Compound & Symmetry & Theory & Elastic constant (C46) [GPa] \\
\hline
Cs$_{4}$Ti$_{3}$S$_{14}$ (cesium titanium sulfide) & C2/c & r²SCAN+rVV10 & 2.8 \\